DFT results

DFT-PBEsol predicts that Al5Co2MnPtCu (Pm) has a net moment of 0.17 μB per atom.
r²SCAN0 gives manganese(II) oxide (Pmc2$_{1}$) a net moment of 0.00 μB per atom.
DFT-PBE gives Sr$_{2}$MgIrO$_{6}$ (Fm$\bar{3}$m) (remark: not the ground state) a net moment of 0.19 μB per atom.
PBEsol0 gives FeInO3 (R32) a net moment of 0.00 μB per atom.
vdW-DF2 gives FeNi$_{3}$ (P4/mmm) a net moment of 1.09 μB per atom. Experimentally, FeNi3 (Cu3Au type, Pm-3m) has a saturation moment per atom of 1.2 μB (ordered, approximate).
DFT-PBE predicts that Ce$_{2}$Al$_{2}$GeSi (Imm2) (+2% [001] uniaxial strain, lateral dimensions fixed) has a net moment of 0.32 μB per atom.
PW91 gives CoCuPt (P6$_{3}$/mmc) (using the CoCuIn cell parameters) a net moment of 0.73 μB per atom.
LAK gives MnRuAs (P$\bar{6}$2m) (-3% (0001) biaxial strain) a net moment of 1.35 μB per atom. In the lab, unstrained MnRuAs (Fe2P type, P-62m) shows a saturation moment per atom of 1.3 μB.
DFT-PBEsol predicts that Ba$_{2}$Mn$_{3}$As$_{2}$O$_{2}$ (I$\bar{4}$m2) (-3% uniaxial deformation along [110]) has a net moment of 0.41 μB per atom.
DFT-r2SCAN predicts that NaTiNBr (R3m) has a net moment of 0.25 μB per atom.
DFT-PBE predicts that Cr2MnAs (I-4) has a net moment of 0.23 μB per atom.
DFT-PBEsol gives PbSrRu2O6 (Fm-3m) (remark: doubtful: the k-mesh, or the interpolation on it, may be too coarse) a net moment of 0.34 μB per atom.
vdW-DF-cx gives TaCrN2 (Imm2) (on the lattice of TaNbN2) a net moment of 0.23 μB per atom.
DFT-PBE predicts that hexagonal iron telluride has a net moment of 0.94 μB per atom.
DFT-PBEsol gives Ru$_{2}$Co (Fmmm) a net moment of 0.89 μB per atom.
DFT-r2SCAN predicts that MnPtNi6 (P4/mmm) has a net moment of 1.07 μB per atom.
WC gives manganese telluride (P6$_{3}$/mmc) (-1.2% (0001) biaxial strain) a net moment of 0.87 μB per atom.
DFT-PBE gives MnFe$_{2}$CoB$_{2}$ (Cm) (ε$_{biax}$ = +1.6% in the (001) plane, all other strains zero) a net moment of 0.95 μB per atom.
DFT-PBEsol gives MnNi$_{4}$Co$_{5}$ (P3m1) (-3% uniaxial deformation along [1$\bar{1}$00]) a net moment of 0.91 μB per atom.
DFT-r2SCAN gives LiPt$_{2}$CrO$_{4}$ (P4/nmm) a net moment of 0.38 μB per atom.
rSCAN predicts that FePtNi$_{6}$ (P4/mmm) (+1% (110) biaxial strain) has a net moment of 0.95 μB per atom.
DFT-PBEsol gives MnAuNiIn (P4/nmm) a net moment of 1.01 μB per atom.
LDA (VWN) predicts that nickel oxide (Fm$\bar{3}$m) (+1.5% (001) biaxial strain) (remark: not the ground state) has a net moment of 0.00 μB per atom.
DFT-PBEsol gives InVSe$_{4}$ (P2$_{1}$/c) (AFM, alternating (001) planes) a net moment of 0.00 μB per atom.
DFT-PBE gives Co$_{2}$RuAl (Fm$\bar{3}$m) a net moment of 1.07 μB per atom.
LDA+U predicts that rhodochrosite (manganese carbonate) (-1% (10$\bar{1}$0) biaxial strain) has a net moment of 0.00 μB per atom.
DFT (LDA) predicts that CoNi2 (P-3m1) (+6.75% shear strain between [1-100] and [0001]) has a net moment of 1.02 μB per atom.
DFT-PBE predicts that MnFe$_{2}$Co (P$\bar{6}$m2) (remark: doubtful) has a net moment of 0.60 μB per atom.
DFT-r2SCAN gives CdNiSe2 (R3m) (+1.6% biaxial strain in the (0001) plane, other dimensions held) a net moment of 0.42 μB per atom.
DFT-PBE gives WReSe4 (P-6m2) a net moment of 0.08 μB per atom.
DFT-PBE predicts that La$_{2}$Ni$_{3}$Ga$_{9}$ (Cmcm) has a net moment of 0.00 μB per atom.
PBE+rVV10L predicts that CdCl2-type cobalt chloride (+1.6% uniaxial deformation along [11$\bar{2}$0]) has a net moment of 1.00 μB per atom.